| Compound | Symmetry | Method | Mean atoms-in-molecules (AIM) basin volume for Yb [Å^3] | Mean atoms-in-molecules (AIM) basin volume for Hg [Å^3] |
|---|---|---|---|---|
| cubic YbHg | Pm-3m, #221 | r2SCAN | 17.9 | 32.8 |